Computed values

Ni3Ga [I4/mmm], uniaxially strained by -1.5% along [110]; DFT (r2SCAN); lattice parameter a: 3.608 Å; c-axis lattice parameter: 6.771 Å; theoretical density: 9.264 g cm⁻³; average nearest-neighbor distance: 2.474 Å; shortest Ga–neighbor distance in the first coordination shell: 2.474 Å; longest Ga–neighbour distance in the first coordination sphere: 2.566 Å
YFe2Ge2 [I4/mmm], under biaxial strain of +1.5% in the (001) plane; MACE-MPA-0 (machine-learned potential); cell volume per atom: 16.0 Å³/atom
BaIrSiO6 [P312], shear strain of +4.5% between the [0001] and [11-20] directions; DFT (PBEsol); DOS within ~0.2 eV of E_F: 0.614 states/eV per atom; spin polarisation of the electronic states near the Fermi level: 27.49 %; max. atomic spin moment m_s: 0.655 Bohr magnetons
NbNi5 [F-43m], at p = 1.5 GPa; TM; DOS within ~0.2 eV of E_F: 0.735 states/eV per atom
MgAl2O4 spinel [Fd-3m], -0.5% biaxial strain in the (110) plane; MACE-MPA-0 (machine-learned potential); strain-induced change in total energy: 0.589 meV per atom; mean in-plane stress (negative in compression): -1.954 GPa
Au4Zn2Al [I4/mmm], under biaxial strain of +2.4% in the (001) plane; DFT (PBEsol) (remark: doubtful); strain-induced change in total energy: 2.562 meV per atom
Hf2Nb2CN [P3m1]; vdW-DF-C09 (remark: doubtful: it includes the strain energy of another functional's geometry); ΔE_f: -0.98 eV/atom
Nb2Rh2AlSb [I-42d]; PET-OMAD-S (machine-learned potential); Hill-averaged shear modulus G_H: 81.83 GPa; Young's modulus (Voigt–Reuss–Hill average): 212.6 GPa; C11: 280.0 GPa; C12: 126.5 GPa; C13: 124.2 GPa; C33: 279.1 GPa
Sr2OsBiO6 [R-3], in the unit cell of Ba2OsBiO6; MACE-MPA-0 (machine-learned potential); C44: 35.26 GPa; VRH Poisson's ratio: 0.312; longitudinal acoustic velocity (polycrystalline average): 4.527 km/s; v_t (polycrystal): 2.367 km/s; Debye temperature (elastic): 313.6 K
V5Ir [Cmmm]; vdW-DF-C09; DOS within ~0.2 eV of E_F: 0.785 states/eV per atom
CuSnO2 [C2/m], under biaxial strain of -3% in the (010) plane; r2SCAN+D3(BJ); longest O–neighbour distance in the first coordination sphere: 1.925 Å; strain along the (010) plane normal: 0.727 %
MnZn [P4/mmm], on the lattice of MnAl; DFT (PBEsol); calculated band gap: 0.00 eV
Hf2Pt2S3Se5 [Pm]; r2SCAN+rVV10; onset energy of strong light absorption (abs. coeff. 10/μm): 1.680 eV; optical reflectance for 589 nm light: 47.07 %; index of refraction at 589 nm: 4.717; extinction coefficient at 589 nm: 1.721; index of refraction at 193 nm: 2.264; extinction coefficient at 193 nm: 1.570
BaCa3Sn2Sb4 [C2], at p = 4 GPa; SevenNet-l3i5 (machine-learned potential); cell volume per atom: 28.8 Å³/atom
AsOF [Cc], under biaxial strain of +3% in the (100) plane; r2SCAN+D3(BJ); calculated direct band gap: 4.755 eV
C40 TaSi2 [P6_422], uniaxially strained by -1% along [11-20]; mTASK; calculated band gap: 0.00 eV; vs measured: unstrained TaSi2 (P6222): band gap 0 eV (a metal, no gap)